First-principles data

| compound | symmetry | system | theory | remark | result | experimental value |
|---|---|---|---|---|---|---|
| tetragonal La2ScGaC | P4/mmm | - | PET-OMAD-S (machine-learned potential) | - | energy of formation -0.30 eV per atom | - |
| orthorhombic Cu2GeSe3 | - | - | PET-OMAD-S (machine-learned potential) | - | energy of formation -0.23 eV per atom | formation enthalpy = -173.9 kJ/mol (298 K, EMF) |
| orthorhombic BaMg2Co | Cmcm | - | DFT-r2SCAN | doubtful: it includes the strain energy of another functional's geometry | energy of formation 0.18 eV per atom | - |
| orthorhombic Zr4C3S | Cmmm | - | DFT (LDA) | - | computed band gap 0.00 eV | - |
| tetragonal SiGeO4 | I-4 | 3 + 3 superlattice | LAK | - | hole mass (harmonic mean over directions) 4.849 m_e | - |
| TaSbRh6 | P4/mmm | 1 + 1 superlattice | HISS | - | density of states within about 0.4 eV of the Fermi level 0.352 states/eV per atom | - |
| Ti2Pd3Pt3 | R-3m | 2 + 2 superlattice | MS-B86bl | doubtful: the average over energy may be far from the value at the Fermi level itself, and can even change the other way | density of states within about 0.4 eV of the Fermi level 0.575 states/eV per atom | - |
| ScAlTe3 | Pmm2 | 2 + 2 superlattice | WC | doubtful: it includes the strain energy of another functional's geometry | energy of formation -0.59 eV per atom | - |
| orthorhombic CsKAgF5 | Pmmm | 3 + 3 superlattice | DFT (LDA) | - | density of states within about 0.4 eV of the Fermi level 0.445 states/eV per atom | - |
| Cu3Au-type MnNi3 | - | - | DFT-PBEsol | - | lattice constant a 3.505 Å; density 8.911 g/cm³; mean distance to the nearest neighbour 2.478 Å; mean distance from Mn to its 12 nearest neighbours 2.478 Å | a = 3.58 Å (cP4) |
| rhombohedral LiSmTeSe | R-3m | 2 + 2 superlattice | PET-OMat-S (machine-learned potential) | - | bulk modulus 35 GPa | - |
| cubic Mn2VSi | F-43m | - | DFT (LDA) | - | volume 11.1 Å³ per atom | - |
| cubic IrPtAl2 | Fm-3m | 1 + 1 superlattice | RPA@r2SCAN | - | energy of formation -0.89 eV per atom | - |
| monoclinic In2SeSH2 | Pm | 2 + 2 superlattice | HSE06+D3 | - | mean distance from S to its 3 nearest neighbours 2.534 Å; mean distance from Se to its 3 nearest neighbours 2.620 Å | - |
| orthorhombic Ta4ReWMnCr | Pmm2 | 1 + 1 superlattice | TM | - | density of states within about 0.4 eV of the Fermi level 0.602 states/eV per atom | - |
| Pt6SnPb | R-3m | 2 + 2 superlattice | DFT-r2SCAN | - | energy of formation -0.25 eV per atom | - |
| monoclinic RbAlAs | C2/m | - | DFT-r2SCAN | - | volume 27.8 Å³ per atom | - |
| tetragonal ZrSnSe4 | I-4 | - | PET-OMat-S (machine-learned potential) | doubtful: it relaxed to a cell whose proportions differ from the given one's by over 8% | bulk modulus 8 GPa | - |
| Rb2Al2BiAsH2 | Pm | 3 + 3 superlattice | DFT-r2SCAN | - | energy of formation -0.45 eV per atom | - |
| monoclinic TiNi2Pt2 | P2/c | 2 + 2 superlattice | DFT-PBEsol | - | volume 13.3 Å³ per atom | - |
| cubic Ta3Sb | Pm-3n | - | DFT-PBEsol | - | energy of formation -0.15 eV per atom | - |
| rhombohedral CuSiAsS | R3m | - | RPA@r2SCAN | - | energy of formation -0.40 eV per atom | - |
| Ba3SrCa4Sn2Si2 | Pm | 1 + 1 superlattice | DFT-r2SCAN | - | mean electron mass 0.26 electron masses | - |
| monoclinic ZrTa2NiSi4 | Pm | - | DFT-PBEsol | - | computed band gap 0.00 eV | - |
| V2CSn MAX phase | - | - | PET-MAD-S 1.6 (machine-learned potential) | - | bulk modulus 148 GPa | - |
| orthorhombic SnGeSe4 | P222_1 | 2 + 2 superlattice | GW (G₀W₀@r2SCAN) | - | onset of strong absorption (10 per μm) 3.091 eV; reflectance at 589 nm 21.72 %; refractive index at 589 nm 2.745; extinction coefficient at 589 nm 0.000; refractive index at 193 nm 1.992; extinction coefficient at 193 nm 1.885 | - |
| Ga2BiSb | P-4m2 | 3 + 3 superlattice | DFT (LDA) | - | computed band gap 0.00 eV | - |
| B2 NiMn | Pm-3m | - | HISS | - | computed band gap 0.00 eV | NiMn (L1_0, P4/mmm): band gap = 0 eV (a metal, no gap) |
| monoclinic Cr2TiTe2Se2 | P2_1/m | 2 + 2 superlattice | DFT-r2SCAN | - | density 5.875 g/cm³; mean distance to the nearest neighbour 2.636 Å; lattice constant a 6.791 Å; lattice constant b 3.797 Å; lattice constant c 12.39 Å; β of the conventional cell 90.81 ° | - |
| hexagonal SrAuAs | P6_3/mmc | - | DFT-PBEsol | - | volume 24.2 Å³ per atom | - |
| tetragonal CoAlSi | P4/nmm | - | WC | - | density of states within about 0.4 eV of the Fermi level 0.514 states/eV per atom | - |
| tetragonal FePtNi2 | I-4m2 | - | SevenNet-0 (machine-learned potential) | - | volume 12.5 Å³ per atom | - |